Computed values

Q: What does LC-ωPBE-D3(BJ)/SMD//B3LYP-D4 give for the breaking of the Si-N bond by F⁻(aq) in silicon nitride modeled as the cluster Si(NHSiH3)(NH2)2-NH2 (3 additional explicit water molecules, 1 M etchant, associative mechanism) (remark: this method missed its lab check; the change with temperature is unreliable; ωB97M-V's Si-N barriers are far below those from measured etch rates)?
A: The decadic logarithm of the Eyring–Polanyi rate per bond in s⁻¹ at 80 °C with etchant at 1 mol dm⁻³ is -0.1.

Q: What does HSE06 give for substitutional F at the O site in low-density amorphous InGaZnO4 (ρ = 5.24 g/cm³) (O site, d(Ga–O) = 1.86, 1.88 Å and d(Zn–O) = 2.04 Å in the defect-free cell) (remark: a learned potential made the glass; not checked against measurements; one site in one model)?
A: The O-vacancy filling reaction energy vs. ½F2 (q_empty = 0, q_filled = +1, EF at CBM, favorable below zero) is -4.74 eV and the O-vacancy filling reaction energy vs. ½F2 (q_empty = +2, q_filled = +1, EF at CBM, favorable below zero) is -4.28 eV.

Q: What does r2SCAN molecular dynamics give for one impact of a neutral 6.8 eV Xe atom on pristine Pt(111) (angle to normal: 45°, impact parameters: 1.61 Å and 1.20 Å (two top-layer Pt atoms), slab temperature: 0 K, depth origin: topmost host atom, positive downward) (remark: one trajectory, not a mean)?
A: The projectile depth after 108.4 fs is -2.02 Å, the projectile depth after 133.7 fs is -1.86 Å, the projectile depth after 187.5 fs is -2.15 Å, the projectile depth after 239.9 fs is -2.81 Å, the projectile depth after 316.7 fs is -3.88 Å and the projectile depth after 368.3 fs is -4.58 Å.

Task: estimate the r2SCAN+rVV10 result for zincblende AlN with 25% La cation substitution (fully relaxed, single Al36La12N48 SQS).
Answer: average volume per cation 25.15 Å^3

Q: What does PBEsol give for substitutional Rh on the Mo site at the 1/2⟨111⟩ 71° mixed dislocation in cubic molybdenum in Im-3m, No. 229 (Burgers vector b = 1/2⟨111⟩, ξ = ⟨111⟩, glide on (110), linear defect density of 1 per 8.1 Å) (remark: the same calculation in r2SCAN missed its lab check in other metals)?
A: The segregation energy to the dislocation, sign chosen so that positive means attraction is 0.92 eV.

Q: What does ωB97M-V//ωB97X-D3(BJ) give for the gas-phase dissociative ionization e⁻ + Et2S → CH3CH2SCH2 + CH3⁺ + 2 e⁻ (parent molecule: diethyl sulfide) (remark: not checked against measurements)?
A: The thermochemical threshold Eth(0 K) is 13.19 eV.

Q: What does transition-state theory on ωB97M-V//PBE0-D3(BJ) give for the gas-phase reaction Ir(MeCp)(chd) + H2 → IrH(chd) + MeCpH (chd: 1,3-cyclohexadiene) (remark: not checked against measurements; the saddle lies below the separated products; oxidative addition wasn't searched)?
A: The log10(k_obs/s⁻¹) under pseudo-first-order conditions, 100 Pa co-reactant, 200 °C is -17.0, the log10(k_obs/s⁻¹) under pseudo-first-order conditions, 100 Pa co-reactant, 300 °C is -12.2 and the log10(k_obs/s⁻¹) under pseudo-first-order conditions, 100 Pa co-reactant, 400 °C is -8.8.

Task: estimate the ωB97X-D3(BJ) result for gaseous AlMe(OH)2⁻ (doublet, anion of: dihydroxo(methyl)aluminium) (remark: the ion is at best metastable).
Answer: charge on the Al atom from Hirshfeld population analysis (HPA) 0.08 e, Hirshfeld partial charge on the methyl (Me) ligand -0.34 e, min. Hirshfeld charge, single OH ligand -0.38 e, highest Hirshfeld charge on an OH ligand -0.35 e, spin population (Hirshfeld) of the aluminum atom 0.75 and sum of Hirshfeld atomic spin populations over the methyl ligand 0.10

Q: What does PBEsol on rescaled r2SCAN geometries give for the bound N–vacancy pair, with the vacancy on the Al site, in tetragonal titanium trialuminide in I4/mmm, No. 139 (energetically most favorable Al site, N adjacent to 3 Al and 2 Ti, including the cost of creating the vacancy, NH3 as N source with H2 as by-product, elemental Al reference) (remark: not checked against measurements)?
A: The solution energy without ZPE correction is 1.75 eV and the energy of dissolution (r2SCAN ZPVE included) is 1.33 eV.

Q: What does optB88-vdW//rev-vdW-DF2 give for the reaction Ta((CH3)3CN)(N(CH3)2)2(NH2)* + H* → Ta((CH3)3CN)(N(CH3)2)(NH2)* + HN(CH3)2* on N-terminated ε-TaN(10-11) (remark: the same calculation in rev-vdW-DF2 missed its lab check; a lower minimum lies just before the saddle)?
A: The activation energy relative to the separately adsorbed reactants is 1.49 eV.

Task: estimate the ωB97M-V/SMD//B3LYP-D4 result for attack of H2O2 on the oxidized hafnium nitride surface model Hf(OH)3-NH2 in water that cleaves Hf–N and leaves O–O intact (pathway with the entering group first bound to the metal, at 1 M etchant with 3 more explicit waters) (remark: this method missed its lab check; the change with temperature is unreliable; the metal has fewer neighbors than in many solids, so may react far more easily than its film; the metal may hold too few waters; ωB97M-V's barriers on metals are below measured ones).
Answer: ΔG‡(80 °C, largest rise from reactants or any earlier minimum) 51.7 kJ mol⁻¹ and decadic logarithm of the Eyring–Polanyi rate per bond in s⁻¹ at 80 °C with etchant at 1 mol dm⁻³ 5.2

Task: estimate the r2SCAN+rVV10 on rescaled r2SCAN geometries result for the F interstitial (F_i) in tetragonal titanium aluminide in P4/mmm, No. 123 (most stable position, F coordination: 1 Al + 4 Ti, F precursor: HF, by-product: H2) (remark: not checked against measurements; run without spin, though r2SCAN would give the crystal moments).
Answer: solution energy without ZPE correction 0.67 eV and energy of dissolution (r2SCAN ZPVE included) 0.62 eV

Task: estimate the PBE0-D3(BJ)//ωB97X-D3(BJ) result for the gas-phase dissociation ZnMe2(py) → ZnMe(py) + CH3 (py: pyridine) (remark: not checked against measurements).
Answer: bond cleavage energy at 0 K 2.83 eV

Task: estimate the PBEsol result for magnesium- and silicon-codoped wurtzite AlN, with 16.7% and 16.7% of cation sites occupied, respectively ((0001) film, -1% epitaxial strain, one Al32Mg8Si8N48 SQS supercell, single-domain state) (remark: not checked against measurements).
Answer: piezoelectric constant e33 1.32 C m⁻², piezoelectric constant e31 -0.67 C m⁻², piezoelectric constant e15 -0.41 C m⁻² and clamped-film piezoelectric coefficient e31,f -1.07 C m⁻²

Task: estimate the HSE06-D3//r2SCAN+rVV10 result for acetone adsorbed on bare α-Al2O3(0001) (molecularly adsorbed at 0.73 per nm²).
Answer: adsorption energy E_ads (negative = exothermic) -1.77 eV

Task: estimate the transition-state theory on optB88-vdW//r2SCAN+rVV10 result for MoCl5 adsorbed on a full inhibitor layer of butanethiol (bound by BuSH + OH* → C4H9S* + H2O; 5.7 per nm²), less one molecule per cell, on (0001) surface of wurtzite CoO bearing 5.7 bridging OH groups per square nanometre, representing cobalt native oxide (slab cell with a surface area of 1.40 nm²) (remark: not checked against measurements; it binds more strongly between the inhibitors; its electronic state is in doubt; rates may be too high at low temperature; the adsorbed precursor has a lower state, perhaps behind a barrier; the adsorbed precursor is ionized, so this holds only at about one per cell; this method nearly closes the oxide's gap; with estimated vibrations).
Answer: Arrhenius E_des for intact molecular desorption at 400 °C 1.08 eV, log10 of the molecular desorption rate constant in s⁻¹ at 250 °C 6.0, log10 of the molecular desorption rate constant in s⁻¹ at 400 °C 8.3 and log10 of the molecular desorption rate constant in s⁻¹ at 550 °C 9.8

Task: estimate the RPBE//r2SCAN+rVV10 result for the reaction O-SiMe3* + ZrCp(NMe2)3 → O-Zr(C5H5)(NMe2)2* + SiMe3(NMe2) (inhibitor's displacement; following O-H* + SiMe3(NMe2) → O-SiMe3* + HNMe2; the grafted Si is bonded to one O of the surface) on α-cristobalite SiO2(101) with 4.9 single silanols per nm² (1.63 nm² cell) (remark: not checked against measurements; includes a rearrangement after desorption).
Answer: ΔE_des of the gaseous product -2.75 eV

Q: What does PBE0-D3(BJ)//ωB97X-D3(BJ) give for the gas-phase ion-pair formation e⁻ + Rh(allyl)3 → Rh(allyl)2⁺ + allyl⁻ + e⁻ (remark: not checked against measurements)?
A: The thermochemical threshold Eth(0 K) is 7.86 eV.

Task: estimate the LAK on r2SCAN geometries result for an In atom (bonded to 5 O; 3.72 Å from the defect) at an O vacancy (charge 0; the missing O was bonded to 1 In and 2 Zn; nearest metals In at 1.7 Å, Zn at 1.7 Å, Zn at 2.6 Å, In at 3.5 Å and In at 3.6 Å) in amorphous InZnO_x (In/Zn = 5/1) (remark: such values missed their lab check, which had only other elements; a learned potential made the glass).
Answer: ¹¹⁵In NQCC (C_Q) 221 MHz

Task: estimate the PW6B95-D3(BJ)//ωB97X-D3(BJ) result for the post-reaction complex of the abstraction InF3 + CH3 → InF2 + CH3F in the gas phase (spin-1/2 state) (remark: not checked against measurements).
Answer: enthalpy relative to the separated reactants at 298 K -90.7 kJ mol⁻¹

Q: What does PBEsol give for Pca2_1 ZrO2 with 12.5 cat.% Y clustered on adjacent cation sites and compensating V_O on 3.12% of O sites (fully relaxed Zr28Y4O62 supercell) (remark: the polar phase is strongly distorted)?
A: The mean static dielectric constant at fixed strain is 29.3, the mean electronic dielectric constant is 5.31, the κ along the long axis a (static, fixed strain) is 24.1, the static dielectric constant along b at fixed strain is 29.3 and the static dielectric constant along the polar c axis at fixed strain is 34.4.

Task: estimate the DD-r2SCAN result for a missing Ga atom (v_Ga) in beta-gallium oxide in C2/m, No. 12 (4-fold O-coordinated Ga site, mean distance 1.84 Å, total magnetic moment 1 μB for q = -2 and 0 μB for q = -3, metastable configuration for q = -2) (remark: one charge is never the lowest (negative U); such values missed their lab check).
Answer: Eem^vert (e⁻ capture, initial q = -2) 1.41 eV and vertical photoionisation energy for electron release from charge state -3 4.17 eV

Task: estimate the HSE06 result for a C vacancy near the interface of SiO2 on 4H-SiC(11-20) (in 4H-SiC, 6.8 Å from interface 2, site coordinated by 4 Si) (remark: one site in one model; this method missed its lab check).
Answer: +2/+1 trap level above the valence band edge of 4H-SiC 1.57 eV, EC − ε(+2/+1) of 4H-SiC 1.57 eV, Et − Ev (+2/+1), a-SiO2 3.70 eV, trap depth below the conduction band of amorphous SiO2, +2/+1 transition 3.77 eV, +1/0 trap level above the valence band edge of 4H-SiC 1.62 eV and EC − ε(+1/0) of 4H-SiC 1.52 eV

Task: estimate the r2SCAN result for the O-As pair (O_C–As_C) in cubic diamond (carbon) (most stable geometry for each charge state) (remark: the pair may not be bound).
Answer: relaxation volume in charge state +2 with the Fermi level at the valence band maximum 13.6 Å^3, relaxation volume in charge state +2 with the Fermi level at the conduction band minimum 15.3 Å^3, (dE_f/dε_∥)_min over orientations, (001) biaxial strain, tension positive, q = +2, EF = E_VBM -734 meV/%, upper bound over defect orientations of the formation energy change per unit tensile biaxial strain in the (001) plane, charge +2, Fermi level at VBM -589 meV/%, minimum ∂E_form/∂ε over orientations, uniaxial tension along [110] with lateral relaxation, charge state +2, Fermi level at Ev -462 meV/% and maximum strain derivative of the defect formation energy over orientations, uniaxial tension along [110], charge state +2, Fermi level at the VBM -262 meV/%

Q: What does detailed balance with unit sticking on RPBE//rev-vdW-DF2 give for C2H2 adsorbed on Si-terminated tetragonal WSi2(112) (remark: the same calculation in rev-vdW-DF2 missed its lab check on binding energies)?
A: The log10 k_des (s⁻¹) at 200 °C is 1.2, the log10 k_des (s⁻¹) at 300 °C is 4.0 and the log10 k_des (s⁻¹) at 400 °C is 6.0.

Task: estimate the harmonic transition-state theory on r2SCAN+rVV10//rev-vdW-DF2 result for the H-transfer step from adsorbed CH2CHCH2 to the Co(0001) surface, CH2CHCH2* → CH2CHCH* + H* (remark: the same calculation in rev-vdW-DF2 missed its lab check on barriers).
Answer: base-10 logarithm of the forward reaction rate constant in s⁻¹ at 200 °C 6.8, base-10 logarithm of the forward reaction rate constant in s⁻¹ at 300 °C 7.9, base-10 logarithm of the forward reaction rate constant in s⁻¹ at 400 °C 8.7 and log10 of the site-normalized backward rate constant in s⁻¹ at unit coverages, 300 °C 8.0

Q: What does r2SCAN+rVV10 give for tricarbonyl(trimethylenemethane)ruthenium adsorbed on a full inhibitor layer of hexanethiol (bound by HexSH → C6H13S* + ½ H2; 5.7 per nm²) on pristine Ru(0001) (slab cell with a surface area of 1.57 nm²) (remark: not checked against measurements)?
A: The molecular adsorption energy (negative if bound) is -0.32 eV.

Task: estimate the rev-vdW-DF2 result for Mo(PF3)6/β-Mo2N(001) (mixed Mo/N termination).
Answer: longest Mo-P bond length in the adsorbate 2.37 Å and longest F-P bond length in the adsorbate 1.60 Å

Task: estimate the r2SCAN result for a missing Mo atom (v_Mo) in 2H-molybdenum disulfide in P6_3/mmc, No. 194 (total spin moment of 0 μB in the 0 charge state and 1 μB in the -1 charge state) (remark: the spin is unsure; may be a broken-symmetry spin state; this method missed its lab check).
Answer: (0/-1) acceptor level above the valence band 0.01 eV and (0/-1) acceptor level below the conduction band 0.98 eV

Task: estimate the PBE0-D3(BJ)//ωB97X-D3(BJ) result for the gas-phase dissociative ionization e⁻ + TeHCl → TeH⁺ + Cl + 2 e⁻ (remark: not checked against measurements).
Answer: thermochemical threshold Eth(0 K) 11.57 eV

Task: estimate the rev-vdW-DF2 result for the NH2 adlayer on the Si-terminated RhSi(011) surface (MnP-type structure, axes b < a < c) (lateral cell area: 1.58 nm²) (remark: not checked against measurements; the surface itself rearranges).
Answer: average formation energy per adsorbate at a coverage of 7.6 nm⁻², relative to gas-phase NH3 and H2 -0.57 eV, average formation energy per adsorbate at a coverage of 10.1 nm⁻², relative to gas-phase NH3 and H2 -0.37 eV, average formation energy per adsorbate at a coverage of 12.6 nm⁻², relative to gas-phase NH3 and H2 -0.22 eV and average formation energy per adsorbate at a coverage of 13.3 nm⁻², relative to gas-phase NH3 and H2 -0.18 eV

Task: estimate the r2SCAN result for wurtzite AlN containing 33.3 at.% lanthanum relative to total cations (stress-free, Al32La16N48 SQS supercell, one configuration, monodomain) (remark: the same calculation in r2SCAN+rVV10 missed its lab check).
Answer: piezoelectric tensor component d33 9.3 pm/V, piezoelectric tensor component d31 -5.5 pm/V, piezoelectric tensor component d15 -17.4 pm/V and film piezoelectric modulus d33,f under substrate clamping, along c 4.61 pm/V